First-principles data

| formula | space group | theory | energy separation between the two highest valence bands [eV] |
|---|---|---|---|
| C7H2N4O4 | P2_1/c | r2SCAN+rVV10 | 0.00 |